Calculated properties

Within PBE, the point defect C<sub>Ge</sub><sup>0</sup> in monoclinic Si<sub>3</sub>CGe<sub>2</sub> (Cm) (pure-element reservoirs, 30-atom supercell) is found to have a formation energy of 1.0 eV.
Within PET-OMAD-S (machine-learned potential), the point defect Vac<sub>V</sub><sup>0</sup> in tetragonal V<sub>2</sub>H (I4<sub>1</sub>/amd) (24-atom host supercell, H-rich regime) is found to have a formation energy of 2.0 eV.
A neutral Si interstitial in Sn2GeSi5 (Cm) (32-atom cell, from the pure elements) was studied in PW91 (remark: doubtful: it includes the strain energy of another functional's geometry), where its formation energy equals 2.5 eV.
The point defect Al<sub>Co</sub><sup>0</sup> in rhombohedral CoAl (R-3m) (32-atom host supercell, Al-rich regime) was studied in PBEsol, where its formation energy equals -0.2 eV.
The point defect V<sub>Te</sub><sup>0</sup> (site 2 of 2) in rhombohedral Be<sub>3</sub>CdS<sub>2</sub>Te<sub>2</sub> (R3m) (pure-element reservoirs, 32-atom supercell) was studied in r²SCAN+D3(BJ) (remark: doubtful: it includes the strain energy of another functional's geometry), where its formation energy equals 4.9 eV.
Within PBE, the point defect V<sub>N</sub><sup>0</sup> (next to 1 Nb, 4 Ti and 1 Zr) in tetragonal ZrTiNbN<sub>3</sub> (I4mm) (in-plane strain: -1% biaxial, plane: (001), cell size: 30 atoms, μ<sub>i</sub> = μ<sub>i</sub>(pure element)) is found to have a formation energy of 2.3 eV.
The point defect V<sub>Se</sub><sup>0</sup> (site 3 of 4) in monoclinic Cd<sub>3</sub>SSe<sub>2</sub> (Cm) (pure-element reservoirs, 36-atom supercell) was studied in PBEsol, where its formation energy equals 2.5 eV.
A neutral Ti interstitial in Ti (Fm-3m) (36-atom cell, from the pure elements) was studied in GFN1-xTB (tight binding), where its formation energy equals 5.0 eV.